Calculated properties

We ran HSE06 on Ge5 H10 N2 Te2 [C2/c] (at 6 GPa) and found that its calculated direct gap Eg,dir is 2.643 eV and its reciprocal of the direction-averaged inverse hole effective mass is 0.971 m_e.
When C4H6N4O3S2 [P-1] is calculated with HISS, the calculated direct gap Eg,dir is 5.092 eV.
We ran r²SCAN+D3(BJ) on Ag1 Au1 B2 O4 [C2] and found that its calculated direct gap Eg,dir is 2.293 eV.
When Bi1 S3 Sb1 [C2/m] is calculated with HSE06+D3, the calculated direct gap Eg,dir is 1.678 eV.